Calculated properties

| formula | symmetry | case | method | remark | calculated bandgap energy [eV] | expt. |
|---|---|---|---|---|---|---|
| ceria (CeO₂) | #225 | - | LAK | - | 2.14 | band gap = 3.19 eV |
| CuHgTlTe₃ | #8 | cell parameters taken from CuHgInTe₃ | B3PW91 | doubtful: the k-mesh, or the interpolation on it, may be too coarse | 0.20 | - |
| MgHgGe₂As₄ | #82 | -1.2% strain applied along the [001] axis | HSE | - | 0.63 | - |
| Sc₃SbSe₂ | #71 | P = 0.5 GPa | r²SCAN+rVV10 | - | 0.00 | - |
| Pd2CuIn | P4/mmm | - | r²SCAN-L | - | 0.00 | - |
| Ti₃MoSi₂ | #164 | cell parameters taken from Ti₃MoAl₂ | HISS | - | 0.00 | - |
| Ca₃STe₂ | #164 | - | HSE | - | 2.21 | - |
| Sr₂As₂O₂S₃ | #12 | - | RS-DDH | - | 1.81 | - |